Computed values

Q: What does HSE06 defect energies in mass action give for 4H-SiC with gallium doping of 10^20 cm⁻³ for a growth temperature of 2150 °C and an anion share of 1 (remark: in holes, at the solubility limit)?
A: The log10 of the doping limit in cm⁻³ is 17.50.